First-principles data

Task: estimate the r²SCAN+rVV10 result for a C atom (in C6H18N3Ti; bonded to 3 H and N; one of 6 alike) of the adsorbed product of the step Si-H* + Ti(NMe2)4 → Si-Ti(NMe2)3* + HNMe2 on H-terminated Si0.5Ge0.5(100)-(2×1) (one H per dimer atom) (coverage 0.82 per nm²) (remark: one random arrangement of the alloy; the product may have lower forms).
Answer: bond length d(C-H) 1.10 Å, bond length d(C-N) 1.44 Å and z coordinate relative to the highest non-hydrogen atom of the slab without adsorbate 2.0 Å

Task: estimate the r²SCAN+rVV10 result for a C atom (in C8H22N2Si; bonded to 3 H and C; C-C 1.52 Å; one of 5 alike) of reacted SiH2(NHtBu)2 (turned into C8H23N2Si (with H from the slab, on Ru)) on Ru(0001), with a full layer of H in fcc hollows (coverage 0.63 per nm²) (remark: other products may be lower).
Answer: bond length d(C-H) 1.09 Å and z coordinate relative to the highest non-hydrogen atom of the slab without adsorbate 3.9 Å

Q: What does r²SCAN+rVV10 give for a C atom (bonded to H, 2 C and Mo, and to Co of the surface) of intact adsorbed Mo(C6H6)2 on bare (0001)-oriented cobalt surface (coverage 1.19 per nm²) (remark: partly dissociated, with a bond stretched by over 18%)?
A: The bond length d(C-H) is 1.09 Å, the minimum bond distance r_min(C–C) is 1.45 Å, the longest C–C bond length is 1.50 Å, the bond length d(C-Mo) is 2.34 Å, the C–Co bond length to the surface is 2.22 Å and the z coordinate relative to the highest non-hydrogen atom of the slab without adsorbate is 2.5 Å.

Task: estimate the r²SCAN+rVV10 result for a C atom (bonded to H and 2 C; one of 5 alike) of intact adsorbed benzaldehyde on hydroxylated (-111) face of monoclinic-phase ZrO2 bearing 4.5 bridging OH groups per square nanometer (coverage 0.75 per nm²) (remark: a bond of the surface opens).
Answer: bond length d(C-H) 1.08 Å, C-C bond distance 1.39 Å and z coordinate relative to the highest non-hydrogen atom of the slab without adsorbate 1.8 Å

Q: What does r²SCAN+rVV10 give for a C atom (in C10H10Ni; bonded to H and 2 C, and to Si of the surface) of reacted NiCp2 (turned into C11H13Ni (with CH3 from the slab, on Si)) on α-cristobalite SiO2(101) slab terminated by 2.4 Me3SiO and 2.4 OH groups per nm² of surface (coverage 0.61 per nm²) (remark: one of several forms of this termination; other products may be lower)?
A: The bond length d(C-H) is 1.10 Å, the minimum bond distance r_min(C–C) is 1.52 Å, the longest C–C bond length is 1.56 Å, the C–Si bond length to the surface is 1.88 Å and the z coordinate relative to the highest non-hydrogen atom of the slab without adsorbate is -0.3 Å.

Q: What does r²SCAN+rVV10 give for a C atom (in CH3Cl2Si; bonded to 3 H and Si) of reacted SiMeCl3 (split into CH3Cl2Si (on Hf and O) and Cl (on Hf)) on clean (-111)-oriented monoclinic HfO2 surface (coverage 0.76 per nm²) (remark: other products may be lower)?
A: The bond length d(C-H) is 1.09 Å, the bond length d(C-Si) is 1.83 Å and the z coordinate relative to the highest non-hydrogen atom of the slab without adsorbate is 3.0 Å.

Task: estimate the r²SCAN+rVV10 result for a C atom (bonded to 3 H and C) of intact adsorbed EtCOOH on hydroxylated anatase TiO2(001) at a terminal OH coverage of 4.7 nm⁻² (coverage 0.78 per nm²) (remark: the real surface's full reconstruction is left out).
Answer: bond length d(C-H) 1.09 Å, C-C bond distance 1.52 Å and z coordinate relative to the highest non-hydrogen atom of the slab without adsorbate 1.8 Å

Q: What does r²SCAN+rVV10 give for a C atom (in C5H5Co; bonded to H, 2 C and Co; one of 5 alike) of the adsorbed product of the step Co(C5H5)(CO)* → Co(C5H5)* + CO* (earlier: CoCp(CO)2 dissociates at its bond to CO) on bare (111)-oriented rhodium surface (coverage 1.01 per nm²) (remark: may be in another magnetic state; the product may have lower forms)?
A: The bond length d(C-H) is 1.08 Å, the minimum bond distance r_min(C–C) is 1.42 Å, the longest C–C bond length is 1.43 Å, the bond length d(C-Co) is 2.07 Å and the z coordinate relative to the highest non-hydrogen atom of the slab without adsorbate is 3.5 Å.

Task: estimate the r²SCAN+rVV10 result for a C atom (bonded to H and C, and to 2 Ir of the surface) of intact adsorbed C2H2 on Ir(111), with a quarter layer of O in fcc hollows (2×2) (coverage 0.98 per nm²) (remark: a bond of the surface opens).
Answer: bond length d(C-H) 1.09 Å, C-C bond distance 1.42 Å, minimum adsorbate–substrate bond length d(C–Ir) 2.11 Å, C-Ir bond length to surface (max) 2.13 Å and z coordinate relative to the highest non-hydrogen atom of the slab without adsorbate 0.5 Å

Task: estimate the r²SCAN+rVV10 result for a C atom (in C2H6In; bonded to 3 H and In; C-In 2.13 Å) of reacted InMe3 (split into C2H6In (on F and O) and CH3 (on Zn)) on fluorinated wurtzite ZnO(10-10), with 11.9 F per nm² (coverage 0.75 per nm²) (remark: the surface is metastable, as it has a lower form; other products may be lower).
Answer: bond length d(C-H) 1.09 Å and z coordinate relative to the highest non-hydrogen atom of the slab without adsorbate 1.7 Å

Q: What does r²SCAN+rVV10 give for a C atom (in C2H6GaO; bonded to 3 H and C) of the adsorbed product of the step O-GaEt2* + H2O → O-GaEt(OH)* + C2H6 (earlier: GaEt3 binds at O-H and loses Et as C2H6) on rutile SnO2(110) hydroxylated to 4.7 terminal OH and 4.7 bridging OH per nm² (coverage 0.78 per nm²) (remark: the product may have lower forms)?
A: The bond length d(C-H) is 1.09 Å, the C-C bond distance is 1.53 Å and the z coordinate relative to the highest non-hydrogen atom of the slab without adsorbate is 2.2 Å.

Task: estimate the r²SCAN+rVV10 result for a C atom (bonded to H and 2 C; 3.0 Å above the adsorbate-free surface's top heavy atom) of adsorbed Pt(MeCp)Me3 (with a ligand detached from its metal) on AlN(10-10) (clean surface) (coverage 1.08 per nm²) (remark: partly dissociated, with a bond stretched by over 18%).
Answer: bond length d(C-H) 1.08 Å, minimum bond distance r_min(C–C) 1.39 Å and longest C–C bond length 1.41 Å